{"formula": "non-crystalline Al₂O₃ with 7.2 surface OH groups per square nanometer", "case": "MoO2Cl2 adsorbed on a full inhibitor layer of octylphosphonic acid (bound by OctPO3H2 → OctPO3H2*; 4.5 per nm²), 1.11 nm² supercell", "xc": "rev-vdW-DF2//r²SCAN+rVV10", "remark": "not checked against measurements; one patch of a glass that a learned potential made; the reference layer relaxed to a lower form; the slab has a lower form", "molecular adsorption energy (negative if bound) [eV]": -0.34}
{"formula": "non-crystalline HfO₂ with 6.7 surface OH groups per square nanometer", "case": "HfCl4 adsorbed on a full inhibitor layer of p-toluidine (bound by toluidine + OH* → C7H8N* + H2O; 4.2 per nm²), less one molecule per cell,, 1.19 nm² supercell", "xc": "optB88-vdW//r²SCAN+rVV10", "remark": "not checked against measurements; includes a rearrangement of the surface; it binds more strongly between the inhibitors; one patch of a glass that a learned potential made", "molecular adsorption energy (negative if bound) [eV]": -0.72}
{"formula": "Ru (0001), bare", "case": "HfCl4 adsorbed on a full inhibitor layer of imidazole (bound by imidazole → C3H3N2* + ½ H2; 4.4 per nm²), 1.57 nm² supercell", "xc": "optB88-vdW//r²SCAN+rVV10", "remark": "not checked against measurements", "molecular adsorption energy (negative if bound) [eV]": -1.62}
{"formula": "W(110) with a (2×1) array of threefold-coordinated O adatoms at a coverage of 0.5 ML", "case": "MoO2Cl2 adsorbed on a full inhibitor layer of aniline (bound by aniline → C6H6N* + ½ H2; 3.5 per nm²), 1.70 nm² supercell", "xc": "optB88-vdW//r²SCAN+rVV10", "remark": "not checked against measurements", "molecular adsorption energy (negative if bound) [eV]": -0.46}
{"formula": "model SiOCH: methylated a-SiO₂, 2.8 Si-CH₃ nm⁻², 1.4 OH nm⁻²", "case": "H2 adsorbed on a full inhibitor layer of (dimethylamino)dimethyl(octyl)silane (bound by SiMe2(nOct)(NMe2) + H* → SiC10H23* + C2H7N; 0.7 per nm²), 1.45 nm² supercell", "xc": "rev-vdW-DF2//r²SCAN+rVV10", "remark": "r2SCAN+rVV10 missed its lab check on layers' densities and losses; one patch of a glass that a learned potential made; the slab may have a lower form", "molecular adsorption energy (negative if bound) [eV]": -0.09}
{"formula": "non-crystalline TiO₂ with 4.1 surface OH groups per square nanometer", "case": "TiCl4 adsorbed on a full inhibitor layer of (dimethylamino)trimethylsilane (bound by SiMe3(NMe2) + H* → SiC3H9* + C2H7N; 3.4 per nm²), 1.46 nm² supercell", "xc": "HSE06-D3(BJ)//r²SCAN+rVV10", "remark": "not checked against measurements; one patch of a glass that a learned potential made", "molecular adsorption energy (negative if bound) [eV]": -1.31}
{"formula": "Mo (110), bare", "case": "(1,3-cyclohexadiene)(p-cymene)ruthenium adsorbed, 1.12 nm² supercell", "xc": "r²SCAN+rVV10", "remark": "crowded by its periodic images; the adsorbed molecule has a nearly broken bond", "molecular adsorption energy (negative if bound) [eV]": -5.40}
{"formula": "hydroxylated monoclinic ZrO2(-111), with 4.5 bridging OH per nm²", "case": "(benzene)(1,3-cyclohexadiene)ruthenium adsorbed, 1.33 nm² cell", "xc": "rev-vdW-DF2//r²SCAN+rVV10", "remark": "not checked against measurements", "molecular adsorption energy (negative if bound) [eV]": -0.78}
{"formula": "Cu (110), bare", "case": "tricarbonyl(trimethylenemethane)ruthenium adsorbed on a full inhibitor layer of aniline (bound by aniline → C6H6N* + ½ H2; 3.7 per nm²), 1.08 nm² supercell", "xc": "r²SCAN+rVV10", "remark": "not checked against measurements", "molecular adsorption energy (negative if bound) [eV]": -0.65}
{"formula": "amorphous Si3N4 with 4.3 NH2 and 4.3 NH per nm²", "case": "HfCl4 adsorbed on a full inhibitor layer of pinacolborane (bound by HBpin + H* → BC6H12O2* + H2; 1.7 per nm²), less one molecule per cell,, 1.16 nm² cell", "xc": "ωB97M-V//r²SCAN+rVV10", "remark": "not checked against measurements; one patch of a glass that a learned potential made; the slab has a lower form", "molecular adsorption energy (negative if bound) [eV]": -2.21}
{"formula": "hydroxylated rutile SnO2(110), with 4.7 terminal OH and 4.7 bridging OH per nm²", "case": "HfCl4 adsorbed on a full inhibitor layer of (dimethylamino)trimethylsilane (bound by SiMe3(NMe2) + H* → SiC3H9* + C2H7N; 2.3 per nm²), 1.29 nm² cell", "xc": "r²SCAN+rVV10", "remark": "not checked against measurements; sensitive to the slab's thickness", "molecular adsorption energy (negative if bound) [eV]": -0.31}
{"formula": "bare TiN(100)", "case": "WOCl4 adsorbed on a full inhibitor layer of butanethiol (bound by BuSH → C4H9S* + ½ H2; 5.6 per nm²), 1.78 nm² cell", "xc": "r²SCAN+rVV10", "remark": "not checked against measurements; the adsorbed precursor is ionized, so this holds only at about one per cell; the reference layer relaxed to a lower form", "molecular adsorption energy (negative if bound) [eV]": -0.78}
{"formula": "Si(100)-(2×1), with one Cl on each dimer atom", "case": "(1-ethyl-1,4-cyclohexadiene)(ethylbenzene)ruthenium adsorbed, 1.18 nm² cell", "xc": "HSE06-D3(BJ)//r²SCAN+rVV10", "remark": "not checked against measurements; an electron probably moves on adsorption; crowded by its periodic images; its electronic state is in doubt", "molecular adsorption energy (negative if bound) [eV]": -0.74}
{"formula": "amorphous MoO3 with 4.1 OH per nm² (a model of molybdenum's native oxide)", "case": "H2 adsorbed on a full inhibitor layer of ethanol (bound by EtOH + OH* → C2H5O* + H2O; 3.4 per nm²), 1.46 nm² cell", "xc": "rev-vdW-DF2//r²SCAN+rVV10", "remark": "r2SCAN+rVV10 missed its lab check on layers' densities and losses; one patch of a glass that a learned potential made", "molecular adsorption energy (negative if bound) [eV]": -0.11}
{"formula": "amorphous RuO₂ film on Ru(0001) bearing 3.8 OH/nm² (model of the native oxide on Ru)", "case": "H2 adsorbed on a full inhibitor layer of acetic acid (bound by AcOH + OH* → C2H3O2* + H2O; 3.8 per nm²), 1.57 nm² supercell", "xc": "rev-vdW-DF2//r²SCAN+rVV10", "remark": "r2SCAN+rVV10 missed its lab check on layers' densities and losses; its electronic state is in doubt; one patch of a glass that a learned potential made", "molecular adsorption energy (negative if bound) [eV]": -0.13}
{"formula": "clean WC(0001) (W-terminated)", "case": "tetrakis(dimethylamido)hafnium adsorbed on a full inhibitor layer of (dimethylamino)trimethylsilane (bound by SiMe3(NMe2) → SiC4H12N* + CH3*; 1.1 per nm²), 0.88 nm² supercell", "xc": "optB88-vdW//r²SCAN+rVV10", "remark": "not checked against measurements", "molecular adsorption energy (negative if bound) [eV]": -1.22}